DFT results

r²SCAN run on KPdH in Cmcm finished: formation energy = -0.27 eV per atom
GGA-PBEsol run on TiGaAl in I4_1/amd finished: formation energy = -0.48 eV per atom
HSE06+D3(BJ) run on HfZr3S8 in P2/m, 2D sheet, 1-layer slab (remark: doubtful: it includes the strain energy of another functional's geometry) finished: formation energy = -1.73 eV per atom
PET-OMat-S (machine-learned potential) run on KMgCuSe2 in P2/c finished: formation energy = -0.92 eV per atom
PET-OMAD-S (machine-learned potential) run on CaGa2Sn in Pnma finished: formation energy = -0.38 eV per atom
MACE-MPA-0 (machine-learned potential) run on NbCoSi in P4/nmm finished: formation energy = -0.69 eV per atom
optB88-vdW run on ZrSeTe in P2_1/m (remark: doubtful: it includes the strain energy of another functional's geometry) finished: formation energy = -1.15 eV per atom
DFT-LDA run on ThOHCl in R-3m, sheet, 1 layer (remark: doubtful: it includes the strain energy of another functional's geometry) finished: formation energy = -2.60 eV per atom
PET-OMat-S (machine-learned potential) run on CsICl6 in R-3m finished: formation energy = -0.89 eV per atom
GGA-PBEsol run on CdHg3Se2S2 in Cmm2 finished: formation energy = -0.31 eV per atom
r²SCAN run on Ti8Ni2CuAg in I4/mmm finished: formation energy = -0.18 eV per atom
HSE run on Ga7As5Sb2 in R3m finished: formation energy = -0.37 eV per atom
GGA-PBEsol run on Ag4ZnCdSi2S4Se4 in P1 finished: formation energy = -0.39 eV per atom
r²SCAN+rVV10 run on TiTaWRu in P4mm finished: formation energy = -0.37 eV per atom
r²SCAN run on InGaAl2B2P6 in P1 finished: formation energy = -0.37 eV per atom
r²SCAN run on Pb6STe5 in P-3m1 finished: formation energy = -0.53 eV per atom
HSE run on Pb4Sn4Se2TeS5 in Immm finished: formation energy = -0.43 eV per atom
GGA-PBEsol run on Zr4TiPt in Amm2 finished: formation energy = -0.33 eV per atom
PBEsol+D3(BJ) run on K4CdP2 in R-3m finished: formation energy = -0.34 eV per atom
HSE run on Y2Pd6Sb3 in P-62m (remark: doubtful: it includes the strain energy of another functional's geometry) finished: formation energy = -0.87 eV per atom
r²SCAN run on Ti5In2Bi in I4/mmm finished: formation energy = -0.21 eV per atom
HSE run on Ag7Cu2 in P-1 (remark: doubtful: it includes the strain energy of another functional's geometry) finished: formation energy = 0.05 eV per atom
TM run on MgSc2Ir in P4/mmm (remark: doubtful: it includes the strain energy of another functional's geometry) finished: formation energy = -0.50 eV per atom
GGA-PBEsol run on SrZnSn2 in P2_1/m finished: formation energy = -0.45 eV per atom
MACE-MPA-0 (machine-learned potential) run on Ni2Si3 in P-4c2 finished: formation energy = -0.20 eV per atom
GGA-PBEsol run on ScTa2Ga4 in I4/mmm finished: formation energy = -0.40 eV per atom
HSE run on Pd5O8 in F-43m finished: formation energy = -0.14 eV per atom
SCAN run on BaSb2P in C2/m (remark: doubtful: it includes the strain energy of another functional's geometry) finished: formation energy = -0.58 eV per atom
HSE run on In3Ga5P4As4 in Cm finished: formation energy = -0.40 eV per atom
SevenNet-l3i5+D3(BJ) (machine-learned potential) run on Al2InGaN4 in Cm finished: formation energy = -0.86 eV per atom
r²SCAN+SOC run on NbMo3W2CN5 in Pm (remark: doubtful: it includes the strain energy of another functional's geometry) finished: formation energy = -0.49 eV per atom
r²SCAN+rVV10 run on HfZrTi2Se8 in C2/m, sheet, 1 layer finished: formation energy = -1.34 eV per atom